Calculated properties

We ran r²SCAN on Al3Ga5Sb6As2 in Cm and found that its volume is 27.4 Å³/atom.

We ran r2SCAN+rVV10 on NbSnPtTe6 in R3 and found that its density of states within about 0.2 eV of the Fermi level is 0.436 states/eV per atom.

When Ni2CoFeB4 in Pm (-1.5% strain applied along the [100] axis) is calculated with LDA, the density of states within about 0.2 eV of the Fermi level is 0.416 states/eV per atom.

We ran PET-OMat-S (machine-learned potential) on NiHfC2 in P4/nmm and found that its bulk modulus is 228 GPa.

When InZn2Sb2 in I4/mmm is calculated with GGA-PBEsol, the volume is 23.7 Å³/atom.

We ran r2SCAN+rVV10 on NbZrSe3Te in Pm (biaxial ε_∥ = -1.5%, (001) plane) and found that its volume is 24.3 Å³/atom.

When FeSr2AsO6 in I4/m (ferromagnetic (001) planes stacked antiferromagnetically) is calculated with GW (G0W0@r2SCAN) (remark: doubtful: differences from other cells or methods may come from unequal k-meshes, smearings or other settings), the onset of strong absorption (10 per μm) is 3.811 eV, the reflectance at 589 nm is 16.59 %, the refractive index at 589 nm is 2.375, the refractive index at 193 nm is 1.569 and the extinction coefficient at 193 nm is 0.804.

We ran r2SCAN+rVV10 on Ge2Zn2SeTe3 in P3m1 and found that its energy of formation is -0.14 eV/atom.